Calculated properties

* cubic IrCoGe₂ (space group Fm3̄m, #225), (110) slab, 4.2 Å thick: LDA density of states within about 0.2 eV of the Fermi energy 0.802 states/eV per atom, largest atomic spin magnetic moment 0.001 μ_B